First-principles data

crystal, case, functional, remark, core-electron binding energy shift ΔCEBE of In 3d from the In mean in the defect-free film [eV]
non-crystalline In–Ga–Zn oxide with [In]:[Ga]:[Zn] = 1:1:4, "In atom (neighbours O at 2.10, 2.11, 2.16, 2.20, 2.40 and 2.48 Å; nearest metal Ga at 2.86 Å), sample 6, generated by quenching, no defect introduced", r2SCAN ΔSCF, not checked against measurements; a learned potential made the glass, -0.20